DFT results

With GGA-PBEsol, we obtain for orthorhombic Ti2FeCo2Ga (Cmcm) (remark: doubtful: it includes the strain energy of another functional's geometry) an energy of mixing from Ti2Fe3Ga and Ti2Co3Ga in the P63/mmc structure of 15.22 meV/atom.